Simulation summary

We ran PET-MAD-S 1.6 (machine-learned potential) on monoclinic ordered Ge1.5Si1.5C (Pm, No. 6) (+1.5% biaxial strain in the (001) plane, other dimensions held) and found that its energy relative to the unstrained cell is 6.153 meV/atom and its mean in-plane stress, positive in tension is 3.921 GPa.
When tetragonal PdWZr6 (I4/mmm, No. 139) is calculated with GGA-PBEsol, the bulk modulus is 119 GPa.
We ran BEEF-vdW on trigonal PtS6Sn2 (P-3m1, No. 164) and found that its energy of formation is -0.41 eV/atom.
We ran HSE06 hybrid DFT on tetragonal B4CrCuNb4 (P4/m, No. 83) and found that its calculated band gap is 0.00 eV.
We ran r2SCAN meta-GGA on Rh3NiAl4 (P4/mmm) and found that its elastic constant C33 is 276.7 GPa, its elastic constant C44 is 121.5 GPa, its Poisson's ratio (Hill average) is 0.296, its longitudinal speed of sound in a polycrystal is 6.585 km/s, its transverse speed of sound in a polycrystal is 3.543 km/s and its elastic Debye temperature is 502.7 K.
We ran r2SCAN meta-GGA on ScMnGe (P4/nmm) (remark: doubtful) and found that its shear modulus (Hill average) is 68.11 GPa, its Young's modulus (Hill average) is 163.8 GPa, its elastic constant C11 is 161.6 GPa, its elastic constant C12 is 72.77 GPa, its elastic constant C13 is 40.11 GPa and its elastic constant C33 is 196.1 GPa.
When 10H-SZn (P6_3mc, No. 186) (+0.75% shear strain between [11-20] and [1-100]) is calculated with GGA-PBEsol, the mean electron mass is 0.17 m_e. In the lab, unstrained SZn (phase not stated) shows an electron mass of 0.28 m_e (at Γ).
We ran PET-OMAD-S (machine-learned potential) on rhombohedral AgN4Sr8 (R-3m, No. 166) (remark: without LO-TO splitting) and found that its top optical phonon is 383 cm-1.
When tetragonal Co3LaPu4 (I4/mcm, No. 140) is calculated with GGA-PBEsol (remark: doubtful), the net moment is 2.44 μB/atom.
When hexagonal FeGe (P6/mmm) (+2.4% uniaxial strain along [11-20], other dimensions held) is calculated with MACE-MPA-0 (machine-learned potential), the energy relative to the unstrained cell is 6.169 meV/atom and the uniaxial stress, positive in tension is 5.532 GPa.
When cubic Ag2HfO6S (Fm-3m, No. 225) (at 2.5 GPa) is calculated with GGA-PBEsol (remark: doubtful), the hole mass (harmonic mean over directions) is 2.901 m_e.
When tetragonal CrGaNi2 (P4/mmm, No. 123) is calculated with MACE-MPA-0 (machine-learned potential), the shear modulus (Hill average) is 56.84 GPa, the Young's modulus (Hill average) is 151.1 GPa, the elastic constant C11 is 169.8 GPa, the elastic constant C12 is 124.8 GPa, the elastic constant C13 is 133.9 GPa and the elastic constant C33 is 222.5 GPa.
We ran HSE06 hybrid DFT on ZnNi5 (P-62m) (remark: doubtful: it includes the strain energy of another functional's geometry) and found that its energy relative to the Cmmm structure is 55.60 meV/atom.
When hexagonal ordered TiP0.5Sb0.5 (P6_3/mmc, No. 194) is calculated with AM05, the calculated band gap is 0.00 eV.
We ran r2SCAN meta-GGA on cubic Pd4SnU (F-43m, No. 216) (remark: doubtful) and found that its energy of formation is -0.44 eV/atom.
We ran GGA-PBEsol on rhombohedral AgCo2Cu (R-3m, No. 166) (spins 90° spiral) and found that its mean distance to the nearest neighbour is 2.520 Å.